Computed values

1. O vacancy near the amorphous SiO2/β-Ga2O3(-201) interface, 1.7 Å into the β-Ga2O3 from interface 2, at a site bonded to 3 Ga: HSE06 (remark: one site in one model; this method missed its lab check) isotropic Ga-69 hyperfine coupling of the atom with the most spin (charge state +1) 5565.2 MHz
2. nitrogen vacancy near the Al2SiO5/GaN(0001) interface, 3.5 Å into the GaN from interface 2, the N face, (000-1), of GaN against Al2SiO5, at a site bonded to 4 Ga: HSE06 (remark: one site in one model; this method missed its lab check) isotropic Ga-69 hyperfine coupling of the atom with the most spin (charge state 0) 658.6 MHz
3. nitrogen vacancy near the HfO2/GaN(0001) interface, 0.9 Å into the GaN from interface 2, the N face, (000-1), of GaN against HfO2, at a site bonded to 3 Ga + 1 Hf: HSE06 (remark: one site in one model; this method missed its lab check) isotropic Ga-69 hyperfine coupling of the atom with the most spin (charge state 0) 1056.4 MHz